Computed values

Task: estimate the r2SCAN result for SiTi$_{3}$ (space group Cmcm).
Answer: shortest Ti–Si bond length 2.71 angstrom and distance between nearest titanium atoms 2.72 angstrom

Q: What does r2SCAN+U give for BaF$_{5}$Ni (space group P2$_{1}$2$_{1}$2$_{1}$)?
A: The shortest Ni–F bond length is 1.79 angstrom and the shortest Ba–F bond length is 2.64 angstrom.

Task: estimate the r2SCAN result for Mg$_{3}$Pd$_{12}$Sc (space group P4/mmm).
Answer: shortest Mg–Pd bond length 2.78 angstrom, distance between nearest palladium atoms 2.78 angstrom and shortest Sc–Pd bond length 2.79 angstrom

Task: estimate the r2SCAN result for P$_{2}$Ru$_{2}$Tb (space group I4/mmm).
Answer: shortest Ru–P bond length 2.34 angstrom and shortest Tb–P bond length 3.10 angstrom